Simulation summary

[transition-state theory on RPBE with r2SCAN+rVV10's prefactor] a single B adatom on W(100) (remark: the same calculation in r2SCAN+rVV10 missed its lab check on barriers; the prefactor is assumed, and may be tenfold off): hop frequency per pathway in the second easiest direction at 25 °C = 5.1e-22 s⁻¹, hop frequency per pathway in the second easiest direction at 100 °C = 4.3e-15 s⁻¹, hop frequency per pathway in the second easiest direction at 250 °C = 3.5e-07 s⁻¹, hop frequency per pathway in the second easiest direction at 400 °C = 0.0084 s⁻¹
[transition-state theory on HSE06//r2SCAN+rVV10 with r2SCAN+rVV10's prefactor] a single Y adatom on bare AlN(10-10) (remark: the same calculation in r2SCAN+rVV10 missed its lab check on barriers): hop frequency per pathway in the second easiest direction at 25 °C = 3.5e-31 s⁻¹, hop frequency per pathway in the second easiest direction at 100 °C = 1.9e-22 s⁻¹, hop frequency per pathway in the second easiest direction at 250 °C = 1.8e-12 s⁻¹, hop frequency per pathway in the second easiest direction at 400 °C = 6.1e-07 s⁻¹
[transition-state theory on RPBE with r2SCAN+rVV10's prefactor] Sn/NiSi(010) (single adatom, clean surface, Pnma setting with b shortest) (remark: the same calculation in r2SCAN+rVV10 missed its lab check on barriers; probably depends on the cell's size; the thin slab distorts; the surface is metastable, as it has a lower form): hop frequency per pathway in the second easiest direction at 25 °C = 4.2 s⁻¹, hop frequency per pathway in the second easiest direction at 100 °C = 980 s⁻¹, hop frequency per pathway in the second easiest direction at 250 °C = 490000 s⁻¹, hop frequency per pathway in the second easiest direction at 400 °C = 1.5e+07 s⁻¹
[transition-state theory on r2SCAN+rVV10 with PBEsol's prefactor] lone Ge ad-atom on Rh(110) (remark: this method missed its lab check on barriers; the slab's magnetism may be an artefact): hop frequency per pathway in the second easiest direction at 25 °C = 1.5e-08 s⁻¹, hop frequency per pathway in the second easiest direction at 100 °C = 0.00017 s⁻¹, hop frequency per pathway in the second easiest direction at 250 °C = 6.9 s⁻¹, hop frequency per pathway in the second easiest direction at 400 °C = 2500 s⁻¹
[transition-state theory on r2SCAN+rVV10] a single Co adatom on two layers of pseudomorphic Rh on Cu(111) (remark: not checked against measurements; probably depends on the cell's size; the slab's magnetism may be an artefact; the added element's arrangement is assumed): hop frequency per pathway in the second easiest direction at 25 °C = 1100 s⁻¹, hop frequency per pathway in the second easiest direction at 100 °C = 83000 s⁻¹, hop frequency per pathway in the second easiest direction at 250 °C = 1.2e+07 s⁻¹, hop frequency per pathway in the second easiest direction at 400 °C = 1.9e+08 s⁻¹
[transition-state theory on RPBE with r2SCAN+rVV10's prefactor] lone Hf ad-atom on Mo(211) (remark: the same calculation in r2SCAN+rVV10 missed its lab check on barriers): hop frequency per pathway in the second easiest direction at 25 °C = 3.2e-28 s⁻¹, hop frequency per pathway in the second easiest direction at 100 °C = 3.5e-20 s⁻¹, hop frequency per pathway in the second easiest direction at 250 °C = 5e-11 s⁻¹, hop frequency per pathway in the second easiest direction at 400 °C = 6e-06 s⁻¹
[transition-state theory on rev-vdW-DF2] single O atom adsorbed on the pristine β-Mo₂N(001) surface (remark: the same calculation in r2SCAN+rVV10 missed its lab check on barriers): hop frequency per pathway in the second easiest direction at 25 °C = 13000 s⁻¹, hop frequency per pathway in the second easiest direction at 100 °C = 760000 s⁻¹, hop frequency per pathway in the second easiest direction at 250 °C = 8.2e+07 s⁻¹, hop frequency per pathway in the second easiest direction at 400 °C = 1.1e+09 s⁻¹
[transition-state theory on rev-vdW-DF2 with r2SCAN+rVV10's prefactor] isolated F atom on the clean (10-10) surface of wurtzite-phase ZnO (remark: the same calculation in r2SCAN+rVV10 missed its lab check on barriers): hop frequency per pathway in the second easiest direction at 25 °C = 1.1e-16 s⁻¹, hop frequency per pathway in the second easiest direction at 100 °C = 6.7e-11 s⁻¹, hop frequency per pathway in the second easiest direction at 250 °C = 0.00026 s⁻¹, hop frequency per pathway in the second easiest direction at 400 °C = 1.2 s⁻¹
[transition-state theory on PBEsol with r2SCAN+rVV10's prefactor] a single Sn adatom on bare Si(100), with buckled dimers (p(2×2)) (remark: the same calculation in r2SCAN+rVV10 missed its lab check on barriers; probably depends on the cell's size; assumes that the spin changes freely along the path): hop frequency per pathway in the second easiest direction at 25 °C = 5500 s⁻¹, hop frequency per pathway in the second easiest direction at 100 °C = 340000 s⁻¹, hop frequency per pathway in the second easiest direction at 250 °C = 3.6e+07 s⁻¹, hop frequency per pathway in the second easiest direction at 400 °C = 4.9e+08 s⁻¹
[transition-state theory on PBEsol] isolated Fe adatom on the fully condensed, siloxane-capped α-quartz SiO₂(0001) surface (remark: the same calculation in r2SCAN+rVV10 missed its lab check on barriers; the prefactor is assumed, and may be tenfold off; only a scale, as the barrier is under 3 kT): hop frequency per pathway in the second easiest direction at 250 °C = 8.1e+11 s⁻¹, hop frequency per pathway in the second easiest direction at 400 °C = 1.9e+12 s⁻¹
[transition-state theory on HSE06//r2SCAN+rVV10 with r2SCAN+rVV10's prefactor] single O adatom on a bare TiO₂ anatase (101) slab (remark: the same calculation in r2SCAN+rVV10 missed its lab check on barriers): hop frequency per pathway in the second easiest direction at 25 °C = 8.6e-17 s⁻¹, hop frequency per pathway in the second easiest direction at 100 °C = 6.3e-11 s⁻¹, hop frequency per pathway in the second easiest direction at 250 °C = 0.00031 s⁻¹, hop frequency per pathway in the second easiest direction at 400 °C = 1.6 s⁻¹
[transition-state theory on rev-vdW-DF2 with r2SCAN+rVV10's prefactor] Sn monomer on bare InAs(110) (remark: the same calculation in r2SCAN+rVV10 missed its lab check on barriers; the adatom is metastable, as it's lower once it enters or rearranges the surface): hop frequency per pathway in the second easiest direction at 25 °C = 0.0023 s⁻¹, hop frequency per pathway in the second easiest direction at 100 °C = 2.2 s⁻¹, hop frequency per pathway in the second easiest direction at 250 °C = 5500 s⁻¹, hop frequency per pathway in the second easiest direction at 400 °C = 420000 s⁻¹
[transition-state theory on RPBE with PBEsol's prefactor] lone Nb ad-atom on Ru(10-10) (remark: the same calculation in r2SCAN+rVV10 missed its lab check on barriers; the program warned about an electronic state; the slab's magnetism may be an artefact): hop frequency per pathway in the second easiest direction at 25 °C = 1.4e-06 s⁻¹, hop frequency per pathway in the second easiest direction at 100 °C = 0.0060 s⁻¹, hop frequency per pathway in the second easiest direction at 250 °C = 82 s⁻¹, hop frequency per pathway in the second easiest direction at 400 °C = 16000 s⁻¹
[transition-state theory on PBEsol with r2SCAN+rVV10's prefactor] lone Au ad-atom on Al(110) (remark: the same calculation in r2SCAN+rVV10 missed its lab check on barriers): hop frequency per pathway in the second easiest direction at 25 °C = 4.7e-08 s⁻¹, hop frequency per pathway in the second easiest direction at 100 °C = 0.00044 s⁻¹, hop frequency per pathway in the second easiest direction at 250 °C = 15 s⁻¹, hop frequency per pathway in the second easiest direction at 400 °C = 4700 s⁻¹
[transition-state theory on r2SCAN+rVV10] single indium adatom on the clean (100) surface of germanium with a p(2×2) buckled-dimer reconstruction (remark: this method missed its lab check on barriers; may depend on the cell and k-mesh): hop frequency per pathway in the second easiest direction at 25 °C = 2e+08 s⁻¹, hop frequency per pathway in the second easiest direction at 100 °C = 1.3e+09 s⁻¹, hop frequency per pathway in the second easiest direction at 250 °C = 1.1e+10 s⁻¹, hop frequency per pathway in the second easiest direction at 400 °C = 3.8e+10 s⁻¹